First-principles data

At the r2SCAN with HSE06's shift level, glassy (SnO2)0.71(Ga2O3)0.183(WO3)0.107 (remark: a learned potential made the glass) shows a computed Tauc gap of 2.935 eV and a refractive index (633 nm) of 2.034.
According to r2SCAN+rVV10, glassy (SiO2)0.67(ZnO)0.27(SrO)0.06 (remark: a learned potential made the glass) has a density of 3.074 g cm⁻³, an elastic modulus of 65.561 GPa, a mean cation coordination number of 4.188, an avg. bond length of 1.809 Å and a formation energy relative to the pure elements of -2.704 eV/atom.
At the r2SCAN+rVV10 level, amorphous Si60Zn40 oxide (remark: a learned potential made the glass) shows a constant-volume specific heat (harmonic approximation, 100 K) of 0.257 J g⁻¹ K⁻¹, a constant-volume specific heat (harmonic approximation, 150 K) of 0.378 J g⁻¹ K⁻¹, a constant-volume specific heat (harmonic approximation, 200 K) of 0.476 J g⁻¹ K⁻¹, a constant-volume specific heat (harmonic approximation, 250 K) of 0.555 J g⁻¹ K⁻¹, a constant-volume specific heat (harmonic approximation, 300 K) of 0.619 J g⁻¹ K⁻¹ and a constant-volume specific heat (harmonic approximation, 400 K) of 0.714 J g⁻¹ K⁻¹.
At the r2SCAN+rVV10 level, glassy (Al2O3)0.551(Li2O)0.318(SiO2)0.131 (remark: a learned potential made the glass; this method failed its lab check; its conductivities tend to be low) shows an Allen-Feldman thermal conductivity at 100 K of 0.566 W m⁻¹ K⁻¹, an Allen-Feldman thermal conductivity at 150 K of 0.863 W m⁻¹ K⁻¹, an Allen-Feldman thermal conductivity at 200 K of 1.08 W m⁻¹ K⁻¹, an Allen-Feldman thermal conductivity at 250 K of 1.24 W m⁻¹ K⁻¹, an Allen-Feldman thermal conductivity at 400 K of 1.49 W m⁻¹ K⁻¹ and an Allen-Feldman thermal conductivity at 500 K of 1.58 W m⁻¹ K⁻¹.